rev-vdW-DF2 predicts that the band of the rock of CH3 bonded to Si (the highest in wavenumber of 3 such; 3 modes per cell) at the reacting site before the step O-SiMe3* + ZrCl4 → O-ZrCl3* + SiMe3Cl (earlier: SiMe3(NMe2) binds at O-H and loses NMe2 as HNMe2) on α-cristobalite SiO2(101) surface with 4.9 single silanol groups per nm² (cell area 1.6 nm²) (remark: not checked against measurements) has an IR intensity per cell with the field normal to the surface of 24 km/mol.
DFT (PBEsol) gives the band of the symmetric Ge-H stretch of GeH2 bonded to two Ge (one mode per cell) at the reacting site after the step Ge2H6(g) → Ge2H5* + H* (at the two atoms of one dimer (bare Ge and bare Ge)) on bare Si(001) slab with the (2×1) reconstruction (cell area 2.4 nm²) (remark: not checked against measurements; the product may have lower forms; rough, from few k-points) a total in-plane IR intensity per cell (both components added) of 110 km/mol.